With PBEsol, we obtain for Ti3AlN (P4/mbm) a ρ of 4.505 g cm⁻³, a mean nearest-neighbour distance of 2.186 Å, an a-axis lattice constant of 5.728 Å, a c-axis length of 4.147 Å and a mean distance between the aluminum site and the 12 closest atoms of 2.890 Å.
Calculations on tetragonal Pb₄S₃Se₂Zn (I4mm, No. 107) with r²SCAN yield a ρ of 7.236 g cm⁻³, a mean nearest-neighbour distance of 2.660 Å, an a-axis lattice constant of 4.222 Å, a c-axis length of 29.57 Å and a mean distance between the zinc site and the 6 closest atoms of 2.801 Å.
Calculations on monoclinic Cl₂NbTe₂ (C2/m, No. 12) with r2SCAN+D3(BJ) yield a ρ of 5.012 g cm⁻³, a mean nearest-neighbour distance of 2.627 Å, an a-axis lattice constant of 6.483 Å, a unit-cell edge length b of 11.97 Å, a c-axis length of 7.810 Å and a conventional unit-cell parameter β of 113.6 deg.
Calculations on orthorhombic B₄Ir₄LaLuN₂ (Cmmm, No. 65) with r²SCAN yield a ρ of 12.84 g cm⁻³, a mean nearest-neighbour distance of 1.916 Å, an a-axis lattice constant of 5.443 Å, a unit-cell edge length b of 10.07 Å, a c-axis length of 5.446 Å and a mean nearest-neighbour (NN) distance of lanthanum for a coordination number of 4 of 2.722 Å.
Calculations on LaAgAlIn (F-43m) with r²SCAN yield a ρ of 6.916 g cm⁻³, a mean nearest-neighbour distance of 3.118 Å, an a-axis lattice constant of 7.200 Å and a mean distance between the aluminum site and the 8 closest atoms of 3.118 Å.
With r2SCAN+D3(BJ), we obtain for In2Ga2TeS5 (Cm) a ρ of 4.534 g cm⁻³, a mean nearest-neighbour distance of 2.361 Å, an a-axis lattice constant of 19.91 Å, a unit-cell edge length b of 3.885 Å, a c-axis length of 6.223 Å and a conventional unit-cell parameter β of 90.75 deg.
With r²SCAN, we obtain for tetragonal C₂NVZr₂ (I4/mmm, No. 139) a ρ of 6.329 g cm⁻³, a mean nearest-neighbour distance of 2.119 Å, an a-axis lattice constant of 3.267 Å, a c-axis length of 13.35 Å and a mean distance between the vanadium site and the 6 closest atoms of 2.240 Å.
Calculations on tetragonal Al₃Rh₂Ru (P4/mmm, No. 123) with r²SCAN yield a ρ of 8.127 g cm⁻³, a mean nearest-neighbour distance of 2.561 Å, an a-axis lattice constant of 2.981 Å, a c-axis length of 8.917 Å and a mean distance between the rhodium site and the 14 closest atoms of 2.758 Å.
Calculations on HfPtSi (F-43m) (-2% uniaxial strain along [001]) with r²SCAN yield a ρ of 12.04 g cm⁻³, a mean nearest-neighbour distance of 2.621 Å, a minimum first-shell distance around Si of 2.621 Å, a distance from Si to its farthest first-shell neighbor of 2.621 Å and a mean transverse strain ε_trans of 0.727 %.
With r²SCAN, we obtain for orthorhombic Co₂V₃Zr (Fmm2, No. 42) a ρ of 7.260 g cm⁻³, a mean nearest-neighbour distance of 2.439 Å, an a-axis lattice constant of 4.967 Å, a unit-cell edge length b of 8.347 Å, a c-axis length of 7.986 Å and a mean nearest-neighbour (NN) distance of vanadium for a coordination number of 15 of 2.873 Å.
Calculations on hexagonal Ag₂Cu₃Pt (P-6m2, No. 187) with r²SCAN yield a ρ of 11.71 g cm⁻³, a mean nearest-neighbour distance of 2.688 Å, an a-axis lattice constant of 2.738 Å, a c-axis length of 13.13 Å and a mean distance between the silver site and the 12 closest atoms of 2.730 Å.
Calculations on orthorhombic B₄ScV (Immm, No. 71) with r²SCAN yield a ρ of 4.393 g cm⁻³, a mean nearest-neighbour distance of 1.957 Å, an a-axis lattice constant of 3.045 Å, a unit-cell edge length b of 5.267 Å, a c-axis length of 6.559 Å and a mean distance between the vanadium site and the 12 closest atoms of 2.401 Å.
Calculations on orthorhombic Mo₂Ru (Cmme, No. 67) with r²SCAN yield a ρ of 10.78 g cm⁻³, a mean nearest-neighbour distance of 2.642 Å, an a-axis lattice constant of 3.252 Å, a unit-cell edge length b of 4.294 Å, a c-axis length of 12.92 Å and a mean distance between the ruthenium site and the 14 closest atoms of 2.830 Å.
Calculations on tetragonal As₂BaCu₂ (P4/mmm, No. 123) with r²SCAN yield a ρ of 6.565 g cm⁻³, a mean nearest-neighbour distance of 2.652 Å, an a-axis lattice constant of 4.006 Å, a c-axis length of 6.529 Å and a mean distance between the copper site and the 4 closest atoms of 2.475 Å.
Calculations on monoclinic Br₃ClSn (Cc, No. 9) with r2SCAN+D3(BJ) yield a ρ of 4.249 g cm⁻³, a mean nearest-neighbour distance of 2.504 Å, an a-axis lattice constant of 7.515 Å, a unit-cell edge length b of 14.94 Å, a c-axis length of 6.540 Å and a conventional unit-cell parameter β of 123.0 deg.
Calculations on tetragonal BaGa₂Pt₂ (I4/mmm, No. 139) with r²SCAN yield a ρ of 10.34 g cm⁻³, a mean nearest-neighbour distance of 2.734 Å, an a-axis lattice constant of 4.417 Å, a c-axis length of 10.98 Å and a mean distance between the platinum site and the 5 closest atoms of 2.628 Å.
With r²SCAN, we obtain for monoclinic ordered CsAgCdTe₁.₅Se₀.₅ (C2, No. 5) a ρ of 5.844 g cm⁻³, a mean nearest-neighbour distance of 3.024 Å, an a-axis lattice constant of 6.480 Å, a unit-cell edge length b of 15.79 Å, a c-axis length of 6.487 Å and a conventional unit-cell parameter β of 90.48 deg.
Calculations on rhombohedral CaLuSSe (R3m, No. 160) with r²SCAN yield a ρ of 6.083 g cm⁻³, a mean nearest-neighbour distance of 2.764 Å, an a-axis lattice constant of 3.950 Å, a c-axis length of 19.76 Å and a mean distance between the lutetium site and the 6 closest atoms of 2.768 Å.
With r²SCAN, we obtain for monoclinic As₂BaSb (C2/m, No. 12) a ρ of 5.466 g cm⁻³, a mean nearest-neighbour distance of 2.707 Å, an a-axis lattice constant of 12.59 Å, a unit-cell edge length b of 8.260 Å, a c-axis length of 5.186 Å and a conventional unit-cell parameter β of 112.8 deg.
With HSE06+D3, we obtain for trigonal AlFHgS (P3m1, No. 156) a ρ of 4.741 g cm⁻³, a mean nearest-neighbour distance of 2.268 Å, an a-axis lattice constant of 3.588 Å, a c-axis length of 8.752 Å and a mean distance between the F site and its first-shell neighbors of 1.643 Å.
Calculations on triclinic CdHg₂S₃ (P1, No. 1) with rVV10 yield a ρ of 7.048 g cm⁻³, a mean nearest-neighbour distance of 2.461 Å, an a-axis lattice constant of 4.168 Å, a unit-cell edge length b of 7.135 Å, a c-axis length of 10.36 Å and a mean nearest-neighbour (NN) distance of mercury for a coordination number of 2 of 2.456 Å.
With r²SCAN, we obtain for TaCo3S4 (P-43m) (remark: not the ground state; doubtful: the cells may be in different spin or electronic states, so their differences needn't come from the stated change) a ρ of 5.224 g cm⁻³, a mean nearest-neighbour distance of 2.327 Å, an a-axis lattice constant of 5.366 Å and a mean distance between the tantalum site and the 4 closest atoms of 2.333 Å.
With r²SCAN, we obtain for MnFeSi8 (Cmmm) a ρ of 3.876 g cm⁻³, a mean nearest-neighbour distance of 2.305 Å, an a-axis lattice constant of 5.302 Å, a unit-cell edge length b of 10.22 Å, a c-axis length of 5.307 Å and a mean nearest-neighbour (NN) distance of iron for a coordination number of 8 of 2.303 Å.
Calculations on tetragonal Ge₄LaSr (I-4m2, No. 119) with r²SCAN yield a ρ of 5.790 g cm⁻³, a mean nearest-neighbour distance of 2.713 Å, an a-axis lattice constant of 4.560 Å, a c-axis length of 14.26 Å and a mean distance between the germanium site and the 3 closest atoms of 2.508 Å.